DFT results

Formula  Space group  Case  Method  Remark  Result  observed
trigonal Sr3HfGe2O9  P-3m1, #164  Se substituting for O (Se_O) (next to 1 Ge and 1 Hf), 1 in 27  LDA  doubtful: it includes the strain energy of another functional's geometry  ΔE_sub 6.7 eV  -
cubic HfMn4Ga  F-43m, #216  neutral C at an interstitial site (C_i), 24-atom cell  r²SCAN+rVV10  doubtful  density of states within about 0.4 eV of the Fermi energy 0.904 states/eV per atom; spin polarisation in the vicinity of the Fermi level -0.73 %; net spin magnetization integrated over the cell 24.52 Bohr magnetons; maximum site-projected spin moment 2.843 Bohr magnetons  -
NbRu2Al  Fm-3m  Mo substituting for Nb, 1 in 8  HSEsol  -  density of states within about 0.4 eV of the Fermi energy 0.158 states/eV per atom  -
Fe4PtNi3  P4/mmm  neutral Ni-on-Fe antisite, 32-atom cell  GGA-PBEsol  -  density of states within about 0.4 eV of the Fermi energy 0.848 states/eV per atom; spin polarisation in the vicinity of the Fermi level -31.00 %; net spin magnetization integrated over the cell 49.87 Bohr magnetons; maximum site-projected spin moment 2.744 Bohr magnetons  -
CaSn2S5  Pmmn  -  HISS  -  calculated lowest direct band-gap energy E_dir 2.712 eV; reciprocal of the direction-averaged inverse hole effective mass 0.854 m0  -
tetragonal ZrFe4Si2  P42/mnm, #136  (001) surface plane, 9.2 Å film  r²SCAN  -  magnetic moment 1.4 μ_B/atom  -
monoclinic Ga2S3  Cm, #8  -  GGA-PBEsol  -  formation energy per atom -0.7 eV/atom  Ga2S3 (Cc): formation enthalpy -516.3 kJ/mol (298 K)
Rh6Al6Si2Ge  R-3  -  r²SCAN+D3(BJ)-ATM  doubtful: it includes the strain energy of another functional's geometry  energy relative to the composition-weighted average of Rh2Al2Si and Rh2Al2Ge in their P-3m1 forms 1.183 meV atom⁻¹  -
YCu3Al2  P6/mmm  neutral Y interstitial, 54-atom cell  r²SCAN  -  density of states within about 0.4 eV of the Fermi energy 0.429 states/eV per atom  -
Fe2CoPt3  P2/m  (001) surface, 13.0 Å film  HSE  -  calculated bandgap 0.0 eV  -
monoclinic SrPbTi6O14  Pm, #6  -  r²SCAN  -  mean atomic volume 12 A^3/atom  -
orthorhombic CsNa2H3  Immm, #71  (100) surface plane, 8.2 Å film  mBEEF  -  electron affinity χ 0.9 eV  -
monoclinic AgMnBr3  C2/m, #12  neutral vacancy on the Br sublattice (V_Br) (site 2 of 2), 30-atom cell, from the pure elements  GGA-PBEsol  -  formation energy 2.9 eV  -
hexagonal LaAuSi  P63/mmc, #194  neutral La self-interstitial (La_i), 24-atom cell  vdW-DF-cx  -  density of states within about 0.4 eV of the Fermi energy 0.511 states/eV per atom  -
SrCa8Pd6  R-3  -  PET-OMat-S (machine-learned potential)  without LO-TO splitting  ω_max(Γ) 212 cm-1  -
trigonal HfPd3Te7Se  P3m1, #156  Ni substituting for Pd (Ni_Pd) (site 3 of 3), 1 in 9  r²SCAN+rVV10  -  ΔE_sub 0.3 eV  -
orthorhombic HfWSi  Pnma, #62  Ga substituting for Si (Ga_Si), 1 in 8  r²SCAN  -  unit-cell edge length a 6.924 angstrom; unit-cell parameter b 3.498 angstrom; cell length c 8.193 angstrom; average distance from the impurity site to the 9 nearest atoms 2.710 angstrom; relative variation of the volume per atom 0.568 %  -
Mn2CoPtNi2Al2  P-4m2  Fe substituting for Mn, 1 in 8  GGA-PBEsol  -  ΔE_sub 0.2 eV  -
full-Heusler MnCu2In  -  Ti substituting for Mn (Ti_Mn), 1 in 8  PBEsol+DMFT  -  largest lasting magnetic moment of any d shell in the paramagnetic regime 3.584 Bohr magnetons; max. instantaneous d moment 3.705 Bohr magnetons  -
monoclinic Ti6CN3  P21/m, #11  (100) surface plane, 8.0 Å film  r²SCAN+rVV10  -  calculated bandgap 0.0 eV  -
FePt2Au  P4/mmm  (110) surface, 3.9 Å film  LDA  -  density of states within about 0.2 eV of the Fermi energy 0.982 states/eV per atom; spin polarisation in the vicinity of the Fermi level -39.11 %; maximum site-projected spin moment 3.087 Bohr magnetons  -
Pb3ZrTiSnO9  Cm  -  GGA-PBEsol  -  calculated bandgap 2.5 eV  -
trigonal Ta2WSe2Te4  P3m1, #156  As substituting for Se (As_Se) (site 1 of 2), 1 in 8  rev-vdW-DF2  doubtful: the cells may differ in a second way, such as a distortion that only some of them made, so their differences needn't come from the stated change  density of states within about 0.4 eV of the Fermi energy 0.598 states/eV per atom  -
orthorhombic NbW  Cmmm, #65  (010) surface plane, 11.3 Å film  r²SCAN  -  mean nearest-neighbour distance 2.751 angstrom; geometric slab thickness excluding atomic radii 9.186 angstrom; shortest interatomic distance 2.683 angstrom  -
tetragonal VIr6Rh  P4/mmm, #123  neutral vanadium-on-Ir antisite (next to 8 Ir, 2 Rh and 2 V), 32-atom cell, from the pure elements  PET-OMAD-S (machine-learned potential)  -  formation energy -1.0 eV  -
orthorhombic Ir6Zn5Ge  Cmmm, #65  -  PET-MAD-S 1.6 (machine-learned potential)  -  mean atomic volume 14 A^3/atom  -
hexagonal ZrPdSn  P63/mmc, #194  -  GGA-PBEsol  -  compression modulus 139 GPa  -
tetragonal RhPdGa  I4mm, #107  (100) surface plane, 11.6 Å film  PBEsol+DMFT  -  largest lasting magnetic moment of any d shell in the paramagnetic regime 0.249 Bohr magnetons; max. instantaneous d moment 1.227 Bohr magnetons; mass enhancement m*/m 1.221  -
trigonal ordered GaTe0.5S0.5  P-3m1, #164  -  r²SCAN+D3(BJ)  -  reciprocal of the direction-averaged inverse hole effective mass 0.371 m0  -
Sc2GaAlO6  R-3  -  LDA  -  average electron effective mass 1.81 m0  -
orthorhombic MgTi4N5  Immm, #71  neutral vacancy on the N sublattice (V_N) (site 2 of 3), 50-atom cell, from the pure elements  GGA-PBEsol  -  formation energy 3.0 eV  -
monoclinic ordered Hg0.125Zn0.875Se0.125Te0.875  Pm, #6  neutral Se-on-Te antisite (Se_Te) (site 7 of 7), 32-atom cell, from the pure elements  r²SCAN  -  formation energy -0.3 eV  -